FeNiAs (P-62m) was studied in MACE-MPA-0 (machine-learned potential) (remark: not the ground state; without LO-TO splitting), where its highest phonon wavenumber at q = 0 (without LO–TO splitting) equals 268 1/cm. cadmium nitride (Cd3N2) (C2/m) was studied in EV93, where its calculated electronic band gap equals 0.00 eV.